Calculated properties

Q: What does rVV10 give for Mo3WTe8 (Pmm2)?
A: The incompressibility is 40 GPa.

Task: estimate the PET-OMat-S (machine-learned potential) result for alpha-FeSi2 (remark: without LO-TO splitting).
Answer: highest phonon wavenumber at q = 0 (without LO–TO splitting) 533 cm-1